{"compound": "MnGaSn", "system": "(001) surface slab, roughly 12 Å in thickness, outermost Sn sites occupied by In", "method": "GGA-PBEsol", "work function [eV]": 4.26}